Q: What does r2SCAN meta-GGA give for the near-interface Si_C centre for SiO₂ on the polar faces of 4H-SiC, interface model 3 (3.0 Å into the 4H-SiC from interface 2, the C face, (000-1), of 4H-SiC against SiO2, at a site bonded to 4 Si) (remark: one site in one model; shallow levels aren't counted)?
A: The stable charge state q at EF = EV (4H-SiC) is 1 e and the q(EF = EC), 4H-SiC is 0.00 e.